Simulation summary

Formula & Space group & Method & Result \\
\hline
CsFeO8Se2 & P-3m1 & r2SCAN+U & selenium electric field gradient (Vzz) -7.69 ×10²¹ V/m²; EFG asymmetry (Se) 0.02 \\
Rb3CuTe2 & R-3c & r2SCAN+rVV10 shifted to the HSE06 gap & E_onset (direct absorption, α = 1/μm) 3.57 eV; calculated absorption onset energy minus bandgap 0.77 eV; E_onset (direct absorption, α = 10/μm) 3.79 eV; α_dir(589 nm) 0.00 per μm; theoretical maximum power conversion efficiency of a 0.5 μm thick solar cell from direct absorption 1.4 % \\